DFT results

With ωB97X-D3(BJ), we obtain for the gas-phase reaction HfI4 + Si(OH)(CH3)(OSiH3)2 → Hf(OSi(CH3)(OSiH3)2)I3 + HI (second reactant: a molecular model of a silanol beside a methyl; surface modeled: a low-k organosilicate) a Hf–O internuclear separation for the new bond in the first-listed product of 1.89 Å, a Mayer bond index for the Hf-O bond formed in the first product of 1.15, a Hirshfeld charge of Hf in the first product of 0.53 e, a d(H–I) of the new bond in the second product of 1.61 Å and a Mayer bond order (MBO) of the newly formed H–I bond in the second product of 0.99.

Calculations on the second intermediate in the aqueous cleavage of the Hf-O bond of Hf(OH)3-OAl(OH)2(H2O) (a cluster model of doped or mixed HfO2) by H3PO4 (3 further explicit waters, etchant at 1 mol/L, a path on which the metal first binds the new group; at this point: with the bond whole and a new group other than water on the metal) with B3LYP-D4/C-PCM yield a d(Hf–O) for the bond to the leaving group of 2.153 Å.

Calculations on the reactant complex of the gas-phase reaction Hf(CH3O)3Cp + HOSiH2OSiH2OH → Hf(OSiH2OSiH2OH)(CH3O)3 + CpH (singlet; path: direct proton transfer from the second OH; second reactant: a molecular model of a pair of neighbouring silanols; surface modeled: silica) with ωB97X-D3(BJ) yield a d(Hf–O) for the bond formed by the reaction of 2.36 Å, a Mayer bond order of the new Hf–O bond made by the reaction of 0.35, a d(H–C) for the bond formed by the reaction of 3.37 Å, a Mayer bond order of the new H–C bond made by the reaction of 0.00, a d(H–O) for the bond formed by the reaction of 3.08 Å and a Mayer bond order of the new H–O bond made by the reaction of 0.00.

Calculations on the gas-phase reaction Hf(CH3O)3Cp + Si(O)(OSiH3)2 → Hf(OSi(OCH3)(OSiH3)2)(CH3O)2Cp (second reactant: a molecular model of a silanone, which is an Si=O; surface modeled: silica) with ωB97X-D3(BJ) yield a reacting Hf-O bond length in reactant 1 of 1.94 Å, a BO_Mayer(Hf–O) of the reacting bond in reactant 1 of 1.02 and a Hf partial charge in the first reactant (Hirshfeld scheme) of 0.73 e.

With ωB97X-D3(BJ), we obtain for the gas-phase reaction Hf(CH3)2Cp2 + Si(OH)(OSiH3)3 → Hf(CH3)Cp2(OH) + Si(CH3)(OSiH3)3 (second reactant: a molecular model of a lone silanol; surface modeled: silica) a Hf–O internuclear separation for the new bond in the first-listed product of 1.98 Å, a Mayer bond index for the Hf-O bond formed in the first product of 1.15, a Hirshfeld charge of Hf in the first product of 0.56 e, a d(Si–C) of the new bond in the second product of 1.84 Å, a Mayer bond order (MBO) of the newly formed Si–C bond in the second product of 1.22 and a net charge on the second product's reaction-site silicon from Hirshfeld population analysis of 0.57 e.

With B3LYP-D4/C-PCM, we obtain for the transition state in the aqueous cleavage of the Hf-O bond of Hf(OH)3-OHf(OH)3 (a cluster model of HfO2) by water (3 further explicit waters, in pure water, hydrolysis; at this point: Hf-O breaks) a d(Hf–O) for the bond to the leaving group of 3.075 Å and an absolute value of the imaginary frequency of 92 1/cm.

With ωB97X-D3(BJ), we obtain for the gas-phase reaction Hf(CH3O)(MeCp)2(CH3) + Si(OH)(NH2)3 → Hf(OSi(NH2)3)(CH3O)(MeCp)2 + CH4 (second reactant: a molecular model of a silanol on nitride; surface modeled: silicon nitride) a Hf–O internuclear separation for the new bond in the first-listed product of 1.98 Å, a Mayer bond index for the Hf-O bond formed in the first product of 0.93, a Hirshfeld charge of Hf in the first product of 0.63 e, a d(H–C) of the new bond in the second product of 1.10 Å and a Mayer bond order (MBO) of the newly formed H–C bond in the second product of 1.00.

With ωB97X-D3(BJ), we obtain for gaseous Hf(OtBu)3⁺ (singlet, cation of: tris(tert-butoxo)hafnium) a Hf–O distance (center to ligand) of 1.873 Å, a narrowest O–Hf–O angle of 111 deg and a max. bond angle O-Hf-O of 112 deg.